Calculated properties

Calculations on a substitutional Si impurity at the Bi site in Bi1 Cl6 Li2 Rb1 in R-3 (substituted fraction x = 1/4) with DFT-HSE06 yield a computed widest DOS gap near the Fermi level E<sub>F</sub> of 2.438 eV, a computed electronic gap between occupied and empty levels of 1.169 eV, a total spin moment per cell of 1 μ_B and a maximum local spin moment of 0.355 μ_B.
With DFT-PBEsol, we obtain for the (11-20) surface of BeCdSSe in P3m1 (17.1 Å film) a computed E<sub>g</sub> (direct) of 1.345 eV.
Calculations on As4 Cd2 Ge1 Sn1 (100) in I-42m (t<sub>film</sub> = 14.7 Å) with HISS yield an electron affinity of 4.88 eV.
With DFT-HSE06, we obtain for Bi2 Cd1 Sn1 (110) in I-42d (t<sub>film</sub> = 9.5 Å) a computed E<sub>g</sub> (direct) of 0.616 eV.
Calculations on a neutral vacant Al site in Al2 As7 Ga6 Sb1 in Pmm2 (32-atom supercell) with mBEEF (remark: doubtful: the moment doesn't fit the electron count, so bands are partly filled on this k-mesh) yield a total spin moment per cell of 1.889 μ_B and a maximum local spin moment of 0.188 μ_B.
With DFT-PBEsol, we obtain for the (100) surface of ZrRh2 in Pnma (11.1 Å film) a mean nearest-neighbour (NN) spacing of 2.645 Å, a slab thickness between the outermost nuclei of 9.754 Å and a minimum distance between any two atoms of 2.564 Å.
Calculations on a substitutional Ba impurity at the Cs site in At3 Ca1 Cs1 in P6<sub>3</sub>/mmc (substituted fraction x = 1/6) with DFT-r2SCAN yield a unit cell dimension a of 8.673 Å, a c lattice constant of 7.756 Å and an atomic volume change ΔΩ/Ω<sub>0</sub> of -0.293 %.
With DFT-HSE06, we obtain for Nb substituting for Mo (site 1 of 3) in Mo2STe3 in P-6m2 (1 in 12) (remark: doubtful) a total spin moment per cell of 0.500 μ_B and a maximum local spin moment of 0.075 μ_B.